Y<sub>5</sub>CS<sub>5</sub> (C2/m, no. 12) | PBEsol (remark: without LO-TO splitting) | maximum zone-center phonon frequency (no LO-TO splitting) 428 cm⁻¹
Cu<sub>2</sub>NiMn (I-4m2, no. 119) | MS-B86bl | magnetic moment 1.08 μB/atom